{"compound": "Tl2HgSe4", "space_group": "Cmc21", "method": "r2SCAN+rVV10", "bulk modulus B [GPa]": 31}
{"compound": "CrMnCsTe2", "space_group": "No. 119", "method": "r2SCAN+rVV10", "total magnetic moment per atom [μB per atom]": 0.00}